Simulation summary

compound	system	functional	remark	result
argutite (germanium(IV) oxide)	Sn substitutional on Ge (Sn_Ge), charge state 0, orientational average	PBEsol (partly with r2SCAN force constants) + T-matrix and Boltzmann transport	the same calculation in r2SCAN missed its lab check	critical defect concentration for a 10% drop in κ_L at 300 K 6.9e+19 cm⁻³
gaseous ReO(OH)⁻	doublet, anion of: hydroxooxorhenium	ωB97X-D3(BJ)	-	harmonic frequency 1 of 6 (lowest to highest) 125 cm^-1; harmonic frequency 2 of 6 (lowest to highest) 262 cm^-1; harmonic frequency 3 of 6 (lowest to highest) 364 cm^-1; harmonic frequency 4 of 6 (lowest to highest) 637 cm^-1; harmonic frequency 5 of 6 (lowest to highest) 1017 cm^-1; harmonic frequency 6 of 6 (lowest to highest) 3983 cm^-1